First-principles data

Crystal & Space group & System & Theory & Remark & Isotropic ¹H hyperfine coupling a [MHz] & Axial ¹H hyperfine coupling b (A∥ = a + 2b) [MHz] & Net spin on the atom (in its Voronoi cell) [electrons] \\
\hline
rutile (TiO2) & - & substitutional gallium impurity at the titanium site neighboring an interstitial hydrogen atom, charge -1, spin 1/2, about C1 symmetry, nucleus: H with 1 O at 0.98 Å, part of the defect, 5.62 Å from the atom with the most spin & DD-PBE0 on HSE06 geometries & - & 0.00 & 0.34 & 0.000 \\
HfO2 & Pca21 & Ti on Hf's site next to interstitial H, charge -2, spin 1/2, about C1 symmetry, nucleus: H with 3 Hf at 1.95 to 2.54 Å and 2 O at 2.12 to 2.14 Å, part of the defect, 2.62 Å from the atom with the most spin & r2SCAN on HSE06 geometries & the electron may be partly the host's own & -1.58 & 4.80 & 0.008 \\